r²SCAN run on monoclinic AgGaSr in #12 finished: smallest gallium–gallium separation d_min = 2.53 Å, NN Ag–Ga separation = 2.73 Å, NN Sr–Ag separation = 3.26 Å
r²SCAN+U+rVV10 run on tetragonal AgBr₄Cl₂Cs₂Cu in #139 finished: plasma energy ħω_p = 0.69 eV, root-mean-square Fermi velocity = 2.54 ×10⁵ m/s, product of electrical resistivity ρ and carrier mean free path λ = 299 ×10⁻¹⁶ Ω m², ħω_p,min = 0.31 eV, largest intraband plasma frequency = 0.81 eV, resistivity scaling figure of merit ρλ for the best axis = 227 ×10⁻¹⁶ Ω m²
r²SCAN run on rhombohedral AcF₆H₃ in #160 finished: electron occupation of the 6d subshell per actinium atom = 0.8, occupied Ac 6d band center relative to the valence band maximum = -2.01 eV, electron occupation of the 5f subshell per actinium atom = 0.4, occupied Ac 5f band center relative to the valence band maximum = -1.35 eV, electron occupation of the 1s subshell per hydrogen atom = 0.3, occupied H 1s band center relative to the valence band maximum = -5.09 eV
r²SCAN+U+rVV10 run on orthorhombic FFeO in #59 finished: computed E_g = 2.45 eV
r²SCAN run on Ca4CuP3 in P63/mmc finished: shear modulus of elasticity = 29.7 GPa, E = 74.9 GPa, Poisson ratio = 0.26, volumetric mass density = 2.81 g cm⁻³, bulk modulus of elasticity = 50.7 GPa, universal elastic anisotropy index = 0.30
r²SCAN+rVV10 run on triclinic C₂₀H₃₄N₂NiO₁₀ in #2 finished: electron occupation of the 2p subshell per nitrogen atom = 3.5, occupied N 2p band center relative to the valence band maximum = -5.38 eV, electron occupation of the 1s subshell per hydrogen atom = 0.6, occupied H 1s band center relative to the valence band maximum = -6.13 eV, electron occupation of the 3d subshell per nickel atom = 8.3, occupied Ni 3d band center relative to the valence band maximum = -1.59 eV
r²SCAN run on tetragonal Ag₂PdZn₅ in #139 finished: plasma energy ħω_p = 8.08 eV, root-mean-square Fermi velocity = 11.8 ×10⁵ m/s, product of electrical resistivity ρ and carrier mean free path λ = 9.24 ×10⁻¹⁶ Ω m², ħω_p,min = 7.37 eV, largest intraband plasma frequency = 8.41 eV, resistivity scaling figure of merit ρλ for the best axis = 8.73 ×10⁻¹⁶ Ω m²
r²SCAN+rVV10 run on tetragonal Na₂RbS₄V in #121 finished: n-type DOS effective mass = 1.3 mₑ, effective density of states for electrons at T = 300 K = 3.7e+19 cm^-3, energy offset of the second conduction band from the first = 0.09 eV, m_h = 1.9 mₑ, hole density-of-states effective mass = 4.1 mₑ, VB effective density of states at 300 K = 2.1e+20 cm^-3
r²SCAN run on Mg3MoN4 in Pmn21 finished: mean Bader charge on magnesium atoms = 1.71 e, mean Bader charge on molybdenum atoms = 2.26 e, mean Bader charge on nitrogen atoms = -1.84 e
r²SCAN run on orthorhombic Au₄Y₃Zn₄ in #71 finished: Fermi-level DOS projected onto Y 4d orbitals (per eV per Y atom) = 0.88, Fermi-level DOS projected onto Au 5d orbitals (per eV per Au atom) = 0.062, Fermi-level DOS projected onto Zn 3d orbitals (per eV per Zn atom) = 0.007
r²SCAN run on K4Ge2O[B4O8(OH)]2 in C2/c finished: n-type DOS effective mass = 0.76 mₑ, effective density of states for electrons at T = 300 K = 1.7e+19 cm^-3, energy offset of the second conduction band from the first = 0.05 eV, m_h = 23 mₑ, hole density-of-states effective mass = 15 mₑ, VB effective density of states at 300 K = 1.5e+21 cm^-3
r²SCAN run on tetragonal Hf₂Ru₃Sn in #123 finished: interband ε_2 at 0.5 eV = 19, interband ε_2 at 0.75 eV = 19, interband ε_2 at 1 eV = 23, interband ε_2 at 1.25 eV = 25, interband ε_2 at 1.5 eV = 24, interband ε_2 at 2 eV = 18
r²SCAN+rVV10 run on YInGa2Br6 in R3 finished: ⟨V_Bader⟩(Y) = 15.0 Å^3, ⟨V_Bader⟩(In) = 31.8 Å^3, ⟨V_Bader⟩(Ga) = 24.8 Å^3, ⟨V_Bader⟩(Br) = 40.3 Å^3
r²SCAN run on tetragonal Nd₂O₂OsP₂Ru in #115 finished: atomic volume = 16.8 Å³ per atom
r²SCAN run on tetragonal PS₃Sc₄ in #139 finished: mean Bader charge on scandium atoms = 1.66 e, mean Bader charge on phosphorus atoms = -1.94 e, mean Bader charge on sulfur atoms = -1.56 e
HSE06 run on orthorhombic CsFe₂S₃ in #63 finished: computed minimum vertical gap between the valence and conduction bands = 2.48 eV
r²SCAN run on tetragonal AlNbZr in #139 (remark: elastically unstable) finished: C11 = 148 GPa, C12 = 155 GPa, C13 = 76.5 GPa, C33 = 247 GPa, C44 = 64.3 GPa, C66 = 101 GPa
r²SCAN run on tetragonal Ir₂NbTa in #123 finished: plasma energy ħω_p = 7.19 eV, root-mean-square Fermi velocity = 6.60 ×10⁵ m/s, product of electrical resistivity ρ and carrier mean free path λ = 6.63 ×10⁻¹⁶ Ω m², ħω_p,min = 6.34 eV, largest intraband plasma frequency = 7.57 eV, resistivity scaling figure of merit ρλ for the best axis = 5.92 ×10⁻¹⁶ Ω m²
r²SCAN+rVV10 shifted to the HSE06 gap run on orthorhombic AtBaO₂Sb in #63 finished: optical absorption edge at 1 μm⁻¹ (direct transitions only) = 3.84 eV, computed E_onset − E_g = 0.42 eV, optical absorption edge at 10 μm⁻¹ (direct transitions only) = 4.64 eV, absorption coefficient at 589 nm from direct transitions = 0.00 per μm, maximum theoretical PV efficiency for a 0.5-micrometer-thick absorber (direct absorption only) = 0.4 %
r²SCAN run on orthorhombic B₄LiNaO₇ in #43 finished: hole effective mass along the b axis = 5.6 mₑ, hole mass along the a-axis = 6.9 mₑ, hole effective mass along the c axis = 22 mₑ
r²SCAN run on rhombohedral F₃Rh in #167 finished: mean Bader charge on rhodium atoms = 1.72 e, mean Bader charge on fluorine atoms = -0.57 e
r²SCAN run on cubic InNi₄Sc in #216 finished: V_zz at the Sc nucleus = 0.00 ×10²¹ V/m², V_zz at the Ni nucleus = -3.84 ×10²¹ V/m², electric field gradient asymmetry η at the nickel nucleus = 0.00, magnitude of C_Q(Ni) = 15.0 MHz, Ni NQR frequency ν_NQR (highest line) = 7.52 MHz, V_zz at the In nucleus = 0.00 ×10²¹ V/m²
r²SCAN+rVV10 shifted to the HSE06 gap run on tetradymite (Bi₁₄S₈Te₁₃) finished: n_∞ = 4.28, clamped-ion dielectric permittivity ε(∞) = 18.3, index of refraction n for 589 nm light = 6.06, birefringence in the long-wavelength limit = 0.262, birefringence at 589 nm = 0.720, optical absorption edge at 1 μm⁻¹ (direct transitions only) = 1.21 eV
r²SCAN run on tetragonal CrCuPd₄ in #123 finished: maximum ρλ over the transport axes = 23.2 ×10⁻¹⁶ Ω m²
r²SCAN shifted to the HSE06 gap run on NaIn3S5 in Pbam finished: n_a(589 nm) = 2.78, RI at 589 nm (along b) = 2.79, real part of the refractive index for E ∥ c at 589 nm = 2.75
r²SCAN run on tetragonal Ag₄As₃Ba in #123 finished: spectral reflectance R(λ) at 450 nm = 38 %, spectral reflectance R(λ) at 550 nm = 33 %, spectral reflectance R(λ) at 633 nm = 32 %, spectral reflectance R(λ) at 650 nm = 31 %
r²SCAN run on monoclinic B₅Ca₂ in #15 finished: width of the hyperbolic frequency range = 0.07 eV, mean imaginary dielectric constant ε₂ due to interband transitions at wavelengths of 800 to 2500 nm = 12
r²SCAN+U run on trigonal Cl₆KNpPb in #163 finished: enthalpy of formation = -2.02 eV/atom
r²SCAN run on orthorhombic Al₄La₃ in #63 finished: enthalpy of formation = -0.43 eV/atom
r²SCAN+U run on monoclinic F₈V₂Zr in #12 finished: magnitude of C_Q(V) = 2.60 MHz, V NQR frequency ν_NQR (highest line) = 0.553 MHz
r²SCAN+rVV10 run on C13H19NO5 in P21 finished: electron occupation of the 2p subshell per carbon atom = 2.7, occupied C 2p band center relative to the valence band maximum = -4.94 eV, electron occupation of the 1s subshell per hydrogen atom = 0.7, occupied H 1s band center relative to the valence band maximum = -5.23 eV, electron occupation of the 2p subshell per oxygen atom = 4.5, occupied O 2p band center relative to the valence band maximum = -3.53 eV
r²SCAN+rVV10 run on triclinic Cl₈HgTcTl₂ in #2 finished: Tc-projected spin moment magnitude from a calculation with spin-orbit coupling = 2.01 μ_B